VMn2Co [P4/mmm] by r2SCAN -> mean Bader basin volume (V) 11.4 Å³, mean Bader basin volume (Mn) 12.7 Å³, mean Bader basin volume (Co) 13.2 Å³
Sr2Pd5Ga3 [Ibam] by r2SCAN -> mean Bader basin volume (Sr) 18.4 Å³, mean Bader basin volume (Pd) 22.5 Å³, mean Bader basin volume (Ga) 16.7 Å³